RPBE predicts that a (130) slab of La2Pd4Zn5 (Fmmm) has a WF of 3.31 eV.
r²SCAN gives a (110) slab of Cu4Ag3 (I4/mmm) a WF of 4.41 eV.